First-principles data

r²SCAN gives the (012) surface of MnMoN2 in Pbcm a surface energy of 2.2 J/m2.